1. Re_Ta substitutional defect in amorphous Ta50N32O18, mean over sites: RPBE on r²SCAN geometries (remark: not checked against measurements; a learned potential made the glass; only 2 sites gave a value; sites were chosen for an easy hop of the host's atom) Eb(solute–V_Ta), neighbouring pair, positive for attraction -0.07 eV, relative activation energy for vacancy hopping vs Ta (barrier difference less binding) 0.96 eV
2. Ta-terminated (0001) face of θ-TaN, ordered monolayer of the phosphonic acid C6H7O3P (R-PO(OH)2 → RPO3H* + ½ H2, R = phenyl), 3.84 molecules per nm², 2 per cell: rev-vdW-DF2 (remark: this kind of calculation missed its lab check; not every molecule is bonded to the surface; a ring has leant over, and binds through its carbons; a proton has passed between the heads, so the equation gives their average form) adlayer thickness from the outermost atom of the uncoated surface to that of the adsorbates, disregarding hydrogen 5.6 Å
3. Ni3Si (Pm-3m), Pt migration by the vacancy mechanism, on Ni's site, paired with a vacancy of Ni, rich limits set by the pure elements or spontaneous vacancies, ignoring other compounds: RPBE on r²SCAN geometries (remark: the same calculation in r2SCAN missed its lab check; an upper bound; diffusion in real samples may be far faster) diffusion activation energy at the equilibrium vacancy concentration under Ni-rich conditions 2.32 eV, diffusion activation energy at the equilibrium vacancy concentration under Si-rich conditions 1.75 eV
4. β-Ga2O3 (C2/m), C at an interstitial site (C_i), charge +1, spin 1/2, about C1 symmetry, nucleus: O with 1 C at 1.40 Å and 2 Ga at 1.93 to 2.10 Å, 1.4 Å from the atom with the most spin: DD-PBE0 on HSE06 geometries (remark: this charge is never the stable one) ¹⁷O hyperfine coupling (Axx + Ayy + Azz)/3 -15.9 MHz, anisotropic ¹⁷O hyperfine coupling constant b (A∥ = a + 2b) -14.4 MHz, atomic spin population (Voronoi partitioning) 0.079 electrons
5. polar Pca2₁ phase of HfO2 with 6.25 cat.% Si and 6.25 cat.% Ti, stress-free, one quasi-random Hf28Si2Ti2O64 cell, uniform polarization reversal with oxygen crossing the cation planes, through Pbcm: HSE06 on r²SCAN+rVV10 geometries (remark: not checked against measurements; the polar phase is strongly distorted) switching barrier Eb 195.7 meV per formula unit
6. vacuum-separated ZrO2 (111) slab containing 6 cation layers and constructed from the monoclinic structure (space group P21/c), bare, doped with 2 Gd for Zr and 1 O vacancy per 49 Å² cell, dopants in the second cation layer: one-shot HSE06 on r²SCAN+rVV10 orbitals and geometries (remark: not checked against measurements; the k-mesh can miss a band edge; 4f levels left out) ionisation energy I for the face near the dopant sites 7.13 eV, ionization energy at the surface far from the dopants 7.86 eV, surface electron affinity on the side of the slab closer to the dopants 2.19 eV, EEA at the face opposite the dopant side 2.92 eV, theoretical bandgap (counting any surface states) 4.94 eV
7. 2×1-reconstructed (100) face of silicon with one hydrogen atom chemisorbed on every dimer atom, band of the C-H stretch of CH2 bonded to C and N (the highest in wavenumber of 4 such; one mode per cell) at the reacting site after the step Si-H* + Hf(NEt2)4 → Si-Hf(NEt2)3* + HNEt2, 1.2 nm² cell: rev-vdW-DF2 (remark: not checked against measurements; the product may have lower forms) out-of-plane IR intensity per cell 1.8 km/mol
8. amorphous In-Zn oxide (In:Zn = 1:1), In atom (with a share of the trapped electrons; neighbours O at 2.17, 2.18, 2.28, 2.31 and 2.44 Å; nearest metal In at 2.78 Å; 4.45 Å from the defect) at interstitial H (charge -1; as a hydroxyl; nearest metals In at 2.5 Å, In at 2.5 Å, In at 2.7 Å, Zn at 2.8 Å and In at 2.9 Å): LAK ΔSCF on r²SCAN geometries (remark: not checked against measurements; a learned potential made the glass; it may ionize in a larger cell; metals trap two of the electrons, and in HSE06 such forms are almost never as stable as charge +1; without the cell's charged background, about 0.2 eV higher per unit of positive charge) In 3d XPS binding energy shift vs. the mean over In atoms in the defect-free film -0.37 eV
9. ZrO2(-111) (monoclinic, fluorinated surface, 18.0 F/nm²), reaction Zr* + 4 F* + 2 HBr(g) → Zr vacancy + ZrF2Br2(g) + 2 HF(g) at a top Zr atom (originally bonded to 6 F; already out on the surface, 6.4 Å from its lattice site), in a rebuilt form of the surface, 1.33 nm² cell: RPBE//r²SCAN+rVV10 (remark: r2SCAN+rVV10 missed its lab check on which materials etch; the surface has many rebuilt forms, and lower ones may exist; the surface is metastable, as it has a lower form) ΔE_overall per atom removed 1.37 eV
10. loss of one F atom from adsorbed RuF3 to the Al/Ru-terminated RuAl(110) surface, leaving RuF2* and F*: harmonic transition-state theory on rev-vdW-DF2 (remark: this method missed its lab check on barriers; further bonds break past the saddle) 200 °C forward rate constant, log10(k/s⁻¹) 7.8, 300 °C forward rate constant, log10(k/s⁻¹) 8.9, 400 °C forward rate constant, log10(k/s⁻¹) 9.6, log10 of the reverse rate constant in s⁻¹ at 300 °C, per site at unit coverages 6.5
11. Ti2AlC (P6_3/mmc), Y diffusion by exchange with a vacancy, on Al's site, paired with a vacancy of Al: PBEsol on r²SCAN geometries (remark: not checked against measurements; activation energies built on it missed their lab check) activation energy for migration within the (001) plane 0.84 eV, highest saddle-point energy for solute jumps, relative to the most stable solute–vacancy pair 0.37 eV
12. W (Im-3m), (533)-oriented surface, unreconstructed, vicinal to (211): RPBE on rescaled PBEsol geometries (remark: not checked against measurements) vacuum work function 4.10 eV [experiment: W (Im-3m): work function 4.52 eV (thermionic emitter)]